Simulation summary

formula; space group; case; method; rms vibrational amplitude of oxygen along a single axis at 0 K with the HSE06 hybrid functional [Å]; rms vibrational amplitude of oxygen along a single axis at 298 K with the HSE06 hybrid functional [Å]
monoclinic Sr₂MnWO₆; P2₁/c; element: O; harmonic phonons in HSE06 (as a correction to r2SCAN's, with PBEsol+U's Born charges); 0.0598; 0.094
YVO4; I41/amd; element: O; harmonic phonons in HSE06 (as a correction to r2SCAN's); 0.0601; 0.094